When Hf8Ni2Al9 (space group P-6m2) is calculated with r2SCAN, the maximum on-site magnetic moment is 0.31 Bohr magnetons, the volume magnetization μ$_{0M}$ is 0.00 T, the absolute spin polarisation at the Fermi level is 0.0 % and the lowest energy among non-FM spin configurations, referenced to FM is -3 meV per magnetic atom.

We ran r2SCAN on Rb2Ta4O11 (space group C2/m) and found that its magnetization M is 0.00 μB per atom.